monoclinic Cu₃Ni₂ (#12) by MACE-MPA-0 (machine-learned potential) → bulk modulus K 152 GPa